Simulation summary

When orthorhombic In4IrSr [Pmma] (r2SCAN structure, axes b < c < a) is calculated with GGA-PBEsol, the specific Sharvin conductance, (001) plane is 0.207 ×10¹⁵ S/m², the specific Sharvin conductance, (100) plane is 0.227 ×10¹⁵ S/m², the specific Sharvin conductance, (010) plane is 0.297 ×10¹⁵ S/m², the specific Sharvin conductance, (110) plane is 0.298 ×10¹⁵ S/m², the specific Sharvin conductance, (101) plane is 0.226 ×10¹⁵ S/m² and the specific Sharvin conductance, (011) plane is 0.288 ×10¹⁵ S/m². When α-Rh2As is calculated with LAK (remark: not checked against measurements), the specific Sharvin conductance, (001) plane is 0.750 ×10¹⁵ S/m², the specific Sharvin conductance, (110) plane is 0.712 ×10¹⁵ S/m², the specific Sharvin conductance, (111) plane is 0.724 ×10¹⁵ S/m² and the ballistic conductance per area, mean over all planes is 0.726 ×10¹⁵ S/m². We ran HSE06 on r2SCAN+rVV10 geometries on the 180° (110) wall between ferroelectric domains of Pca21 orthorhombic HfO2 (with the tetragonal pattern reversed and the polar layers in register) (remark: not checked against measurements) and found that its calculated band-gap energy (of a single domain, on the supercell's k-mesh) is 6.13 eV, its calculated band-gap energy (with the walls, on the supercell's k-mesh) is 6.10 eV, its valence band maximum relative to that of a single domain is -0.02 eV and its conduction band minimum relative to that of a single domain is -0.05 eV. We ran PBE0-D3(BJ) on the gas-phase reaction SeH(vinyl) → SeH + vinyl (remark: not checked against measurements) and found that its bond dissociation enthalpy at 298 K is 305.7 kJ/mol and its reaction entropy change at 298 K, 1 bar is 153 J/(mol K). We ran LAK on r2SCAN geometries on an O atom (bonded to 1 Ga and 2 Zn; 3.62 Å from the defect) at an O vacancy (charge +2; the missing O was bonded to 4 Zn; nearest metals Zn at 2.2 Å, Zn at 2.6 Å, Zn at 3.0 Å, Ga at 3.1 Å and Zn at 3.2 Å) in amorphous oxide of Ga and Zn in the atomic ratio 1:2 (remark: such values missed their lab check; a learned potential made the glass) and found that its ¹⁷O quadrupole coupling constant (C_Q) is 4.10 MHz. When interstitial Ag in β-Ga2O3 [C2/m] (in the lowest form on its migration path) is calculated with GGA-PBEsol (remark: not checked against measurements), the lowest principal value of the force dipole tensor at defect charge q = +1, Fermi level at the top of the valence band (positive when it dilates the crystal) is 12.6 eV, the intermediate principal value of the elastic dipole tensor (positive = expansive) for charge state +1, Fermi level at the VBM is 16.3 eV and the maximum principal elastic dipole, charge +1, EF − E_VBM = 0 (positive for expansion) is 22.6 eV. We ran r2SCAN meta-GGA on the H_i–H_i defect pair in cubic copper [Fm-3m] (108-site supercell) (remark: not checked against measurements) and found that its binding energy of the lowest-energy configuration found (positive = attractive) is 0.007 eV. We ran r2SCAN on r2SCAN+rVV10 geometries on a Cl atom (bonded to Hf; Cl-Hf 2.32 Å; one of 2 alike) of intact adsorbed HfCl4 on amorphous SiO2 with 4.1 Si-CH3 groups/nm² (coverage 0.69 per nm²) (remark: one small patch, and a learned potential made the glass; at best metastable, as a reacted form is lower) and found that its Bader effective charge of chlorine in the ground state is -0.60 e, its Bader charge of Cl with the core hole (hole charge included) is 0.11 e, its change in adsorbate Bader electron population from the ground state to the core-hole state (overestimates electron transfer) is 0.09 and its spread of the Cl 2p3/2 initial-state shifts across like atoms (highest minus lowest) is 0.13 eV.